Simulation summary

| Compound | Space group | System | Method | E_surf [J/m2] |
|---|---|---|---|---|
| monoclinic Sr3Si2As4 | C2/c | (24-1)-oriented surface | r²SCAN | 0.55 |